Calculated properties

## tetragonal HoFe2Ge2 (I4/mmm)
r2SCAN+rVV10 results
cell volume per atom: 16.3 Å³ per atom

## 1T-HfS2 (P-3m1)
AMSET without the carriers' screening of phonons (r2SCAN's bands fitted to HSE06's, with spin-orbit coupling) results
relative contribution of polar optical phonons to hole scattering in the pure crystal at 600 K: 92 %
AMSET p-type PF_best/PF_worst at 600 K and the optimal doping for the best axis: 2.6
maximum p-type power factor along the best axis at 600 K from AMSET: 9.2 μW/(cm K²)
p-type conductivity at p = 10¹⁹ cm⁻³ and 600 K (AMSET): 13 S/cm
hole mobility at p = 10¹⁹ cm⁻³ and 600 K (AMSET): 8 cm²/(V s)

## orthorhombic Ti3O3N2 (Cmcm)
hybrid DFT (HSE06) results
net magnetic moment μ: 0.00 Bohr magnetons per atom

## hexagonal La2Si3O9 (11-20) (P63/m)
DFT (r2SCAN) results
surface energy σ: 1.07 J m⁻²

## orthorhombic Cd4Te3Se (0 1 0) (Pmm2)
r2SCAN+rVV10 results
surface energy σ: 0.38 J m⁻²

## orthorhombic Sr2CuCoN2 (Pmmm)
DFT (r2SCAN) results
crystallographic density Dx: 5.27 g/cm^3
energy above the lowest-energy combination of other phases: 24 meV/atom
E_coh: 4.18 eV/atom

## orthorhombic PrCu4Al (1 3 1) (Cmmm)
DFT (r2SCAN) results
work function Φ: 3.68 eV

## tetragonal LaFeB (I4/mmm)
revTPSS results
ΔHf: -0.28 eV/atom

## SrPt6As2 (Pa-3)
DFT (r2SCAN) results
ωp,mid/ωp,max (principal values): 1
fraction of incident solar radiation absorbed by a flat surface: 43 %
daylight transmittance at a film thickness of 10 nm: 26 %
−Re(ε)/Im(ε) at a wavelength of 532 nm: 0.03
reflectivity R(λ = 532 nm): 51 %
difference in reflectivity between polarization directions at a wavelength of 532 nm: 0 points

## triclinic Na4SiO4 (P-1)
DFT (r2SCAN) results
elastic shear modulus: 35 GPa
tensile modulus: 89 GPa

## RhPBr2 (C2/m)
HSE06+D3 results
net magnetic moment μ: 0.00 Bohr magnetons per atom

## monoclinic Cu2Ga2Te3Se (C2)
hybrid DFT (HSE06) results
calculated Eg (direct): 1.30 eV
calculated fundamental gap including spin–orbit effects: 1.11 eV
crystallographic density Dx: 5.77 g/cm^3
energy above the lowest-energy combination of other phases: 12 meV/atom

## Ti3WN6 (Cmc21)
DFT (r2SCAN) results
phonon thermal conductivity κph in the direction where it is highest, from the Boltzmann equation with r2SCAN at 300 K: 6.54 W/mK

## tetragonal Er5CuS4 (I4/m)
r2SCAN+rVV10 results
B0: 97 GPa

## monoclinic KNb3O8 (0 0 1) (P21/c)
DFT (r2SCAN) results
valence band maximum below the vacuum level: 7.08 eV

## hexagonal SrGa12O19 (10-11) (P63mc)
DFT (r2SCAN) results
remark: may be polar
surface energy σ: 1.94 J m⁻²

## monoclinic LiVF4 (P21/c)
DFT (r2SCAN) results
remark: the magnetic order is undecided
net magnetic moment μ: 0.33 Bohr magnetons per atom

## orthorhombic Sc2InAl2 (Cmmm)
DFT (r2SCAN) results
cell volume per atom: 19.8 Å³ per atom

## tetragonal AgZnGaTe3 (I-42d)
r2SCAN+rVV10 results
ΔHf: -0.37 eV/atom

## Ba6Pd2Ag (P-31m)
phonons alone in r2SCAN, at 300 K results
electron mean free path λ at 300 K (r2SCAN): 9.8 nm

## tetragonal HfPtAu (0 0 1) (P4/nmm)
DFT (r2SCAN) results
surface energy σ: 1.75 J m⁻²

## monoclinic Sr2Bi2O2Te3 (C2/m)
r2SCAN with the gap of HSE06, with independent particles results
k (film, λ = 248 nm): 1.75
optical constant n of the film at a wavelength of 248 nm: 1.32

## cubic MgTe (F-43m), temperature: 300
Boltzmann equation in PET-MAD, on a structure that the potential relaxed and DFT didn't results
coherence (tunnelling) conductivity normalised to total κL at 300 K (BTE, MLIP force constants): 1.06 %
Γ_4ph/Γ_total of heat-carrying modes (300 K, BTE, ML potential): 19.1 %
cutoff MFP giving half of the total lattice thermal conductivity at 300 K by the BTE with a machine-learned force field: 200.3 nm
300 K lattice thermal conductivity (LTC) along a from the Peierls–Boltzmann equation using a machine-learned potential: 17.26 W/mK
phononic thermal conductivity κph parallel to the crystallographic b axis at 300 K from the BTE with a machine learning potential (MLP): 17.26 W/mK
c-axis phonon thermal conductivity κph at T = 300 K (Boltzmann transport equation, MLFF): 17.26 W/mK

## tetragonal BaCuTe2 (1 1 1) (P4/nmm)
DFT (r2SCAN) results
surface energy σ: 0.30 J m⁻²